Calculated properties

At the GGA-PBEsol level, CuAuAgIn in Pmm2, #25 (1 + 1 superlattice) shows a formation energy of -0.05 eV/atom.
At the HSE06 level, Ir₄In₃Pb₃ in P2/c, #13 (2 + 2 superlattice) shows a volume of 20.5 Å³/atom.
According to r²SCAN, TiWRu6Al4 in Pmma (2 + 2 superlattice) has a density of states within about 0.4 eV of the Fermi level of 0.440 states/eV per atom.
At the PET-OMAD-S (machine-learned potential) level, Ca2Al2Ga2SnGe in Cmmm (1 + 1 superlattice) shows a formation energy of -0.31 eV/atom.